Calculated properties

Q: What does r²SCAN give for SrAcZn₂ [Fm3̄m, no. 225]?
A: The formation enthalpy is -0.24 eV/atom.

Q: What does r²SCAN+rVV10 give for CaZnBr₄ [Cmcm, no. 63]?
A: The minimum Zn–Br interatomic distance is 2.35 Å and the minimum Ca–Br interatomic distance is 2.85 Å.